Computed values

When the germanium–titanium complex (Ge_Al–Ti_Al) in wurtzite AlN (space group P6_3mc) (charge -1, spin 1/2, about Cs symmetry, nucleus: N with 3 Al at 1.80 to 2.00 Å and 1 Ti at 1.88 Å, 1.88 Å from the atom with the most spin) is calculated with HSE06, the ¹⁴N A-tensor eigenvalue of smallest magnitude is -3.60 MHz, the nitrogen-14 hyperfine interaction tensor eigenvalue with the middle absolute value is -3.72 MHz, the A(¹⁴N) principal value (largest in magnitude) is -4.87 MHz and the core spin-polarisation contribution to the ¹⁴N Fermi contact term is 1.16 MHz.